Simulation summary

| Compound | Symmetry | Theory | Remark | E_form [eV per atom] |
|---|---|---|---|---|
| VNbSe4 | P-6m2 | DFT (PBE) | doubtful: it includes the strain energy of another functional's geometry | -0.77 |